Computed values

Calculations on Co2TeSeS2 (P21) (2 + 2 superlattice) with PBEsol+DMFT yield a largest instantaneous moment of a d shell of 1.447 μB.

Calculations on NaScS2 (P3m1) with MACE-MPA-0 (machine-learned potential) yield a bulk modulus of 48 GPa.

Experimentally, SrSiO3 (monoclinic, C2/c) has a density of 3.65 g/cm³. Calculations on cubic perovskite strontium metasilicate with r2SCAN meta-GGA yield a lattice constant a of 3.662 Å, a density of 5.534 g/cm³, a mean distance to the nearest neighbour of 1.983 Å and a mean distance from Si to its 6 nearest neighbours of 1.831 Å.

With TASK, we obtain for PdNi3 (P63/mmc) a computed band gap of 0.0 eV.

With r2SCAN meta-GGA, we obtain for Rb2CuAuC4 (P4/mmm) (1 + 1 superlattice) an onset of strong absorption (10 per μm) of 2.338 eV, a refractive index at 193 nm of 1.474 and an extinction coefficient at 193 nm of 0.454.

Calculations on RbCN (R3m) with r2SCAN meta-GGA yield a volume of 22 Å³ per atom.

With DFT (PBEsol), we obtain for Cu2SnBi (P-6m2) a density of states within about 0.4 eV of the Fermi level of 0.378 states/eV per atom.

With DFT (PBEsol), we obtain for SrNi3 (R-3m) a density of 6.218 g/cm³, a mean distance to the nearest neighbour of 2.454 Å, a lattice constant a of 4.017 Å, a lattice constant c of 15.12 Å and a mean distance from Sr to its 2 nearest neighbours of 2.805 Å.